{"compound": "Mg2ZnO3", "space_group": "Immm, no. 71", "system": "H incorporated on the O sublattice (H(O)) (site 1 of 2), on 1 of 15 sublattice sites", "method": "PBEsol", "substitution energy [eV]": 6.25}
{"compound": "YNi2Si2", "space_group": "I4/mmm, no. 139", "system": "Ag incorporated on the Ni sublattice (Ag(Ni)), on 1 of 10 sublattice sites", "method": "PBE", "substitution energy [eV]": 1.49}
{"compound": "SrAl2Si2", "space_group": "P-3m1, no. 164", "system": "Zn incorporated on the Al sublattice (Zn(Al)), on 1 of 12 sublattice sites", "method": "PBE", "substitution energy [eV]": 0.42}
{"compound": "Cd3HgS4", "space_group": "Amm2", "system": "Al substituting for Hg, 1 in 4", "method": "r2SCAN", "remark": "doubtful", "substitution energy [eV]": -1.64}